Simulation summary

Compound  Case  Method  Remark  E_ad (negative = bound) [eV]
HCOOH adsorbed on Ru(0001) precovered with 1.3 chd per nm²  1.59 nm² cell, chd: 1,3-cyclohexadiene  optB88-vdW//rev-vdW-DF2  the same calculation in rev-vdW-DF2 missed its lab check on clean surfaces; the search may have missed a lower arrangement of the layer  -0.83